Computed values

r2SCAN+D3(BJ) predicts that Sn(In) (site 1 of 2) in gamma-indium(II) selenide (substituted fraction x = 1/14) has a unit-cell parameter a of 4.036 Å, a lattice constant c of 25.29 Å, a doped-site bond distance d_avg, averaged over the 4 nearest neighbours of 2.767 Å and a relative change in mean atomic volume of 0.212 %. WC predicts that Se(As) in In3AsSb2 in P-3m1, #164 (substituted fraction x = 1/4) (remark: doubtful: it includes the strain energy of another functional's geometry) has a substitutional energy of -0.85 eV.